DFT results

Formula & System & Method & Remark & Result \\
\hline
the reaction C2H5* → C2H4* + H* on Mo(110) & - & harmonic transition-state theory on r²SCAN+rVV10//rev-vdW-DF2 & the same calculation in rev-vdW-DF2 missed its lab check on barriers & log10 of the forward rate constant in s⁻¹ at 200 °C 10.5; log10 of the forward rate constant in s⁻¹ at 300 °C 11.0; log10 of the forward rate constant in s⁻¹ at 400 °C 11.3; lg(k$_{rev}$/s⁻¹) at 300 °C, site-normalised, unit coverages 4.7 \\
CCHCHCHCH(C)O* dissociation into CHCHCHC* and CCHO* on Ru(10-11) & - & harmonic transition-state theory on rev-vdW-DF2 & this method missed its lab check on barriers & log10 of the forward rate constant in s⁻¹ at 200 °C 9.4; log10 of the forward rate constant in s⁻¹ at 300 °C 10.2; log10 of the forward rate constant in s⁻¹ at 400 °C 10.7; lg(k$_{rev}$/s⁻¹) at 300 °C, site-normalised, unit coverages 0.3 \\
the reaction COOH* → CO* + OH* on Rh(211) & - & harmonic transition-state theory on rev-vdW-DF2 & this method missed its lab check on barriers & log10 of the forward rate constant in s⁻¹ at 200 °C 8.6; log10 of the forward rate constant in s⁻¹ at 300 °C 9.5; log10 of the forward rate constant in s⁻¹ at 400 °C 10.2; lg(k$_{rev}$/s⁻¹) at 300 °C, site-normalised, unit coverages -0.1 \\
Al(CH$_{3}$CH(CH$_{2}$)CH$_{3}$)2(ad) + ScCl$_{3}$(ad) → Al(CH$_{3}$CH(CH$_{2}$)CH$_{3}$)2Cl(ad) + ScCl$_{2}$(ad) on Al$_{3}$Sc(111) (Al/Sc-terminated) & - & harmonic transition-state theory on rev-vdW-DF2 & this method missed its lab check on barriers & log₁₀(k$_{1}$/s⁻¹), forward step, per site with θ = 1 for each adsorbed reactant, T = 200 °C 1.7; log₁₀(k$_{1}$/s⁻¹), forward step, per site with θ = 1 for each adsorbed reactant, T = 300 °C 3.6; log₁₀(k$_{1}$/s⁻¹), forward step, per site with θ = 1 for each adsorbed reactant, T = 400 °C 5.0; lg(k$_{rev}$/s⁻¹) at 300 °C, site-normalised, unit coverages 10.3 \\
the reaction Ta(NH2)Cl5* → Ta(HCl)(NH)Cl4* on N-terminated ε-TaN(10-11) & - & harmonic transition-state theory on RPBE//rev-vdW-DF2 & the barrier may be too low, as DFT didn't follow the whole path & log10 of the forward rate constant in s⁻¹ at 200 °C 0.4; log10 of the forward rate constant in s⁻¹ at 300 °C 2.8; log10 of the forward rate constant in s⁻¹ at 400 °C 4.5; log10 of the reverse rate coefficient in s⁻¹ at 300 °C 9.1 \\
CH$_{2}$C(O)CHC(C)O* dissociation into CC(O)CHCO* and CH$_{2}$* on Co(0001) & - & harmonic transition-state theory on optB88-vdW//rev-vdW-DF2 & the same calculation in rev-vdW-DF2 missed its lab check on barriers & log10 of the forward rate constant in s⁻¹ at 200 °C 3.5; log10 of the forward rate constant in s⁻¹ at 300 °C 5.2; log10 of the forward rate constant in s⁻¹ at 400 °C 6.5; lg(k$_{rev}$/s⁻¹) at 300 °C, site-normalised, unit coverages 9.7 \\
the reaction SiHF* → SiH* + F* on Si-terminated tetragonal WSi2(112) & - & harmonic transition-state theory on optB88-vdW//rev-vdW-DF2 & the same calculation in rev-vdW-DF2 missed its lab check on barriers; the surface itself rearranges & log10 of the forward rate constant in s⁻¹ at 200 °C 5.2; log10 of the forward rate constant in s⁻¹ at 300 °C 6.5; log10 of the forward rate constant in s⁻¹ at 400 °C 7.4; lg(k$_{rev}$/s⁻¹) at 300 °C, site-normalised, unit coverages 3.8 \\
SiHF$_{3}$* → SiHF$_{2}$* + F* on the Si-terminated C54-TiSi$_{2}$(111) surface & - & harmonic transition-state theory on r²SCAN+rVV10//rev-vdW-DF2 & the same calculation in rev-vdW-DF2 missed its lab check on barriers; a pose with a barely broken bond is lower; a lower path, on which other bonds change too, may exist & log10 of the forward rate constant in s⁻¹ at 200 °C -1.0; log10 of the forward rate constant in s⁻¹ at 300 °C 1.2; log10 of the forward rate constant in s⁻¹ at 400 °C 2.8 \\
AlH$_{3}$Cl* → AlH$_{3}$* + Cl* on the Al-terminated Al$_{3}$Ti(110) surface & - & harmonic transition-state theory on optB88-vdW//rev-vdW-DF2 & the same calculation in rev-vdW-DF2 missed its lab check on barriers & log10 of the forward rate constant in s⁻¹ at 200 °C 9.2; log10 of the forward rate constant in s⁻¹ at 300 °C 9.9; log10 of the forward rate constant in s⁻¹ at 400 °C 10.3; lg(k$_{rev}$/s⁻¹) at 300 °C, site-normalised, unit coverages 10.9 \\
reaction NH$_{3}$* + I* → NH$_{2}$* + HI* on the Al/Ni-terminated NiAl(110) surface & - & harmonic transition-state theory on r²SCAN+rVV10//rev-vdW-DF2 & the same calculation in rev-vdW-DF2 missed its lab check on barriers & log₁₀(k$_{1}$/s⁻¹), forward step, per site with θ = 1 for each adsorbed reactant, T = 200 °C -9.4; log₁₀(k$_{1}$/s⁻¹), forward step, per site with θ = 1 for each adsorbed reactant, T = 300 °C -5.7; log₁₀(k$_{1}$/s⁻¹), forward step, per site with θ = 1 for each adsorbed reactant, T = 400 °C -3.1; lg(k$_{rev}$/s⁻¹) at 300 °C, site-normalised, unit coverages 9.7 \\
reaction Mo((CH3)3CNH)((CH3)3CN)(NH)* + H* → Mo((CH3)3CN)(NH)* + (CH3)3CNH2* on Mo/N-terminated β-Mo2N(001) & - & harmonic transition-state theory on optB88-vdW//rev-vdW-DF2 & the same calculation in rev-vdW-DF2 missed its lab check on barriers & log₁₀(k$_{1}$/s⁻¹), forward step, per site with θ = 1 for each adsorbed reactant, T = 200 °C -6.6; log₁₀(k$_{1}$/s⁻¹), forward step, per site with θ = 1 for each adsorbed reactant, T = 300 °C -3.1; log₁₀(k$_{1}$/s⁻¹), forward step, per site with θ = 1 for each adsorbed reactant, T = 400 °C -0.7 \\
loss of the acac ligand from Al(acac)Cl2* yielding AlCl2* + acac* on the Al/Co termination of CoAl(110) & acac: acetylacetonate & harmonic transition-state theory on r²SCAN+rVV10//rev-vdW-DF2 & the same calculation in rev-vdW-DF2 missed its lab check on barriers; the slab's lower magnetic state isn't used & log10 of the forward rate constant in s⁻¹ at 200 °C 3.0; log10 of the forward rate constant in s⁻¹ at 300 °C 4.8; log10 of the forward rate constant in s⁻¹ at 400 °C 6.0; lg(k$_{rev}$/s⁻¹) at 300 °C, site-normalised, unit coverages 9.6; base-10 logarithm of the reactive sticking coefficient at 300 °C 0.0 \\
the reaction SiH2Cl* → SiH2* + Cl* on Ni-terminated δ-Ni2Si(100) (axes b < a < c) & - & harmonic transition-state theory on optB88-vdW//rev-vdW-DF2 & the same calculation in rev-vdW-DF2 missed its lab check on barriers & log10 of the forward rate constant in s⁻¹ at 200 °C 8.3; log10 of the forward rate constant in s⁻¹ at 300 °C 9.1; log10 of the forward rate constant in s⁻¹ at 400 °C 9.7; lg(k$_{rev}$/s⁻¹) at 300 °C, site-normalised, unit coverages 10.4 \\
reaction Ru(tmm)(CO)3* → Ru(CH2C(CH)CH2)(CO)3* + H* on Al-terminated RuAl(100) precovered with 1.9 tmm per nm² & 1.61 nm² cell, tmm: trimethylenemethane & harmonic transition-state theory on r²SCAN+rVV10//rev-vdW-DF2 & the same calculation in rev-vdW-DF2 missed its lab check on clean surfaces' barriers; may be too fast, as any rise to the separated fragments isn't counted & log10 of the forward rate constant in s⁻¹ at 200 °C 2.0; log10 of the forward rate constant in s⁻¹ at 300 °C 3.9; log10 of the forward rate constant in s⁻¹ at 400 °C 5.3 \\
the reaction MoCl5* + SiH3* → MoCl4* + SiH3Cl* on Si-terminated Mo3Si(110) & - & harmonic transition-state theory on RPBE//rev-vdW-DF2 & close to its periodic image, so may depend on the cell's size & log₁₀(k$_{1}$/s⁻¹), forward step, per site with θ = 1 for each adsorbed reactant, T = 200 °C -0.7; log₁₀(k$_{1}$/s⁻¹), forward step, per site with θ = 1 for each adsorbed reactant, T = 300 °C 1.6; log₁₀(k$_{1}$/s⁻¹), forward step, per site with θ = 1 for each adsorbed reactant, T = 400 °C 3.2; lg(k$_{rev}$/s⁻¹) at 300 °C, site-normalised, unit coverages -2.9 \\
the reaction NH3* + I* → NH2* + HI* on Co/Si-terminated CoSi(100) & - & harmonic transition-state theory on optB88-vdW//rev-vdW-DF2 & the same calculation in rev-vdW-DF2 missed its lab check on barriers & log₁₀(k$_{1}$/s⁻¹), forward step, per site with θ = 1 for each adsorbed reactant, T = 200 °C -0.4; log₁₀(k$_{1}$/s⁻¹), forward step, per site with θ = 1 for each adsorbed reactant, T = 300 °C 1.8; log₁₀(k$_{1}$/s⁻¹), forward step, per site with θ = 1 for each adsorbed reactant, T = 400 °C 3.4; lg(k$_{rev}$/s⁻¹) at 300 °C, site-normalised, unit coverages 10.5 \\
MoO$_{2}$Cl$_{2}$ + SiCl$_{3}$ → MoO$_{2}$Cl + SiCl$_{4}$ reaction with all species adsorbed on the Si-terminated (112) surface of the tetragonal phase of MoSi$_{2}$ & - & harmonic transition-state theory on r²SCAN+rVV10//rev-vdW-DF2 & the same calculation in rev-vdW-DF2 missed its lab check on barriers; further bonds break past the saddle & log₁₀(k$_{1}$/s⁻¹), forward step, per site with θ = 1 for each adsorbed reactant, T = 200 °C -3.9; log₁₀(k$_{1}$/s⁻¹), forward step, per site with θ = 1 for each adsorbed reactant, T = 300 °C -1.1; log₁₀(k$_{1}$/s⁻¹), forward step, per site with θ = 1 for each adsorbed reactant, T = 400 °C 0.9 \\
loss of one H atom from adsorbed CH$_{3}$NH$_{2}$ to the Ir(111) surface, leaving CH$_{3}$NH* and H* & - & harmonic transition-state theory on rev-vdW-DF2 & this method missed its lab check on barriers & log10 of the forward rate constant in s⁻¹ at 200 °C 2.4; log10 of the forward rate constant in s⁻¹ at 300 °C 4.3; log10 of the forward rate constant in s⁻¹ at 400 °C 5.6; lg(k$_{rev}$/s⁻¹) at 300 °C, site-normalised, unit coverages 5.9; base-10 logarithm of the reactive sticking coefficient at 300 °C -0.3 \\
elementary step NHN* → NH* + N* over the TiN(100) facet terminated by both nitrogen and titanium & - & harmonic transition-state theory on RPBE//rev-vdW-DF2 & a much lower path may exist & log10 of the forward rate constant in s⁻¹ at 200 °C -6.9; log10 of the forward rate constant in s⁻¹ at 300 °C -3.4; log10 of the forward rate constant in s⁻¹ at 400 °C -0.9; lg(k$_{rev}$/s⁻¹) at 300 °C, site-normalised, unit coverages 0.1 \\
dissociation step *COH → *OH + *C on the (111) facet of Cu & - & harmonic transition-state theory on RPBE//rev-vdW-DF2 & - & log10 of the forward rate constant in s⁻¹ at 200 °C -10.7; log10 of the forward rate constant in s⁻¹ at 300 °C -6.5; log10 of the forward rate constant in s⁻¹ at 400 °C -3.6 \\
the reaction SiClOH* → SiOH* + Cl* on Ru/Si-terminated CsCl-type RuSi(110) & - & harmonic transition-state theory on RPBE//rev-vdW-DF2 & - & log10 of the forward rate constant in s⁻¹ at 200 °C 5.4; log10 of the forward rate constant in s⁻¹ at 300 °C 6.6; log10 of the forward rate constant in s⁻¹ at 400 °C 7.5; lg(k$_{rev}$/s⁻¹) at 300 °C, site-normalised, unit coverages 11.3 \\
*RhCl(CO)$_{2}$ → *Rh(CO)$_{2}$ + *Cl on the Al/Rh-terminated RhAl(110) facet & - & harmonic transition-state theory on optB88-vdW//rev-vdW-DF2 & the same calculation in rev-vdW-DF2 missed its lab check on barriers; it probably has a faster way to split; no saddle was found on the path & log10 of the forward rate constant in s⁻¹ at 200 °C 12.1; log10 of the forward rate constant in s⁻¹ at 300 °C 12.4; log10 of the forward rate constant in s⁻¹ at 400 °C 12.7; lg(k$_{rev}$/s⁻¹) at 300 °C, site-normalised, unit coverages 5.6; base-10 logarithm of the reactive sticking coefficient at 300 °C 0.0 \\
the reaction Al(CH3CH(CH2)CH3)(EtCp)* → Al(EtCp)* + CH3CH(CH2)CH3* on Al/Ir-terminated IrAl(110) & - & harmonic transition-state theory on RPBE//rev-vdW-DF2 & a much lower path may exist & log10 of the forward rate constant in s⁻¹ at 200 °C -0.9; log10 of the forward rate constant in s⁻¹ at 300 °C 1.7; log10 of the forward rate constant in s⁻¹ at 400 °C 3.6; lg(k$_{rev}$/s⁻¹) at 300 °C, site-normalised, unit coverages -2.9 \\
reaction Ni(EtCp)* → Ni* + (EtCp)* on Ni/Si-terminated NiSi(111) & - & harmonic transition-state theory on rev-vdW-DF2 & this method missed its lab check on barriers; the saddle has no imaginary mode on a rigid slab; DFT didn't follow the whole path & log10 of the forward rate constant in s⁻¹ at 200 °C 2.4; log10 of the forward rate constant in s⁻¹ at 300 °C 4.2; log10 of the forward rate constant in s⁻¹ at 400 °C 5.4; lg(k$_{rev}$/s⁻¹) at 300 °C, site-normalised, unit coverages 2.6 \\
surface reaction Cu(CH$_{3}$C(O)CHC(CH$_{2}$)O)(ads) → Cu(ads) + CH$_{3}$C(O)CHC(CH$_{2}$)O(ads) on θ-CuAl$_{2}$(001), Al-terminated & - & harmonic transition-state theory on rev-vdW-DF2 & this method missed its lab check on barriers & log10 of the forward rate constant in s⁻¹ at 200 °C 10.0; log10 of the forward rate constant in s⁻¹ at 300 °C 10.5; log10 of the forward rate constant in s⁻¹ at 400 °C 10.8 \\
reaction Ir(Me-amd)(CO)2* → Ir(CH3NC(CH2)NCH3)(CO)2* + H* on Si-terminated IrSi(011) (axes b < a < c) & Me-amd: N,N'-dimethylacetamidinate & harmonic transition-state theory on rev-vdW-DF2 & this method missed its lab check on barriers & log10 of the forward rate constant in s⁻¹ at 200 °C 1.6; log10 of the forward rate constant in s⁻¹ at 300 °C 3.4; log10 of the forward rate constant in s⁻¹ at 400 °C 4.7; lg(k$_{rev}$/s⁻¹) at 300 °C, site-normalised, unit coverages 4.1; base-10 logarithm of the reactive sticking coefficient at 300 °C 0.0 \\
the reaction SiClI3* → SiI3* + Cl* on Si-terminated TiSi(210) (axes b < c < a) & - & harmonic transition-state theory on rev-vdW-DF2 & this method missed its lab check on barriers; an adsorbate has partly split; an earlier saddle may be higher; it probably has a faster way to split; no saddle was found on the path & log10 of the forward rate constant in s⁻¹ at 200 °C 13.0; log10 of the forward rate constant in s⁻¹ at 300 °C 13.1; log10 of the forward rate constant in s⁻¹ at 400 °C 13.1; lg(k$_{rev}$/s⁻¹) at 300 °C, site-normalised, unit coverages 7.3 \\